Computed values

Crystal	Symmetry	System	Theory	Volume per atom [Å³ per atom]
LaAlSeS	Pm	(001) biaxial strain, ε = +1.6%	HSE06	24.1